DFT results

Formula & Space group & Case & Method & Remark & Result & observed \\
\hline
InAlP$_2$ & Cm, no. 8 & - & HSE03 & - & calculated bandgap 2.2 eV & Al0.5In0.5P (alloy, F-43m): smallest direct gap 2.61 eV (film, 6e+17 carriers per cm³, p-type cladding layer in laser structure, photoreflectance) \\
(0001) Ni$_3$S$_2$ surface & R32, no. 155 & 9.3-Å-thick slab & GGA-PBE & - & electronic density of states near the Fermi level (within about 0.2 eV) 0.869 states/eV per atom & - \\
Mg$_4$I$_3$Br$_5$ & Cm, no. 8 & - & PBE+D3(BJ) & - & average volume per atom 29 Å³ per atom & - \\
B$_4$C & Cm, no. 8 & - & LAK & doubtful: it includes the strain energy of another functional's geometry & ΔE$_f$ -0.1 eV per atom & B4C (R-3m): formation enthalpy -17.1 kcal/mol, or -0.148 eV/atom (298 K) \\
(11$\bar{2}$0) Al$_3$BAs$_4$ surface & R3m, no. 160 & 3.8-Å-thick slab & LDA & - & CBM depth below vacuum 4.1 eV & - \\
(11$\bar{2}$0) ferroelectric NbLiO$_3$ surface & R3c, no. 161 & 7.8-Å-thick slab & GGA-PBE & - & valence band maximum below the vacuum level 7.2 eV & - \\
(1 0 0) SnGeO$_4$ surface & Cmmm, no. 65 & 13.1-Å-thick slab & MACE-MPA-0 (machine-learned potential) & - & surface formation energy 1.0 J/m^2 & - \\
CaMg4O5 & R-3m & - & MACE-MPA-0+D3(BJ) (machine-learned potential) & - & elastic modulus C$_{44}$ 109.5 GPa & - \\
Zr$_3$O & P6$_3$22, no. 182 & neutral native O interstitial, in the zirconium-rich limit, using a cell of 24 atoms & MACE-MPA-0 (machine-learned potential) & - & E$_f$ 0.5 eV & - \\
(11$\bar{2}$0) AlIn$_2$Sb$_2$As surface & P3m1, no. 156 & 6.6-Å-thick slab & LDA & - & CBM depth below vacuum 4.8 eV & - \\
Zn$_5$MgO$_6$ & P31m, no. 157 & - & GGA-PBEsol & - & elastic modulus C$_{13}$ 108.4 GPa; elastic modulus C$_{33}$ 208.2 GPa; elastic modulus C$_{44}$ 37.25 GPa & - \\
(11$\bar{2}$0) rhombohedral Sb surface & R$\bar{3}$m, no. 166 & 10.8-Å-thick slab & GGA-PBEsol & - & mean NN distance 2.840 Å; slab thickness between the outermost nuclei 8.373 Å; shortest interatomic contact 2.770 Å & - \\
α-Si3N4 & P31c & neutral N vacancy (site 2 of 4), 28-atom cell & GGA-PBEsol & - & average outward displacement of the defect's nearest neighbors -0.076 Å; maximum host-atom displacement Δr$_{max}$ 0.082 Å & - \\
GaBi$_3$O$_6$ & R3, no. 146 & - & GGA-PBE & - & calculated density 8.647 g/cc; mean NN distance 2.135 Å; a-axis length 5.907 Å; length of lattice vector c 15.11 Å; avg. distance from Bi to its 6 NNs 2.420 Å & - \\
theta-TaN & P-6m2 & neutral O interstitial, 36-atom cell & GGA-PBE & - & electronic density of states near the Fermi level (within about 0.4 eV) 0.044 states/eV per atom & - \\
Nb2O5 & Pmmn & - & GGA-PBE & - & calculated minimum direct band gap 2.927 eV & Nb2O5 (orthorhombic, Pbam): band gap 3.5 eV \\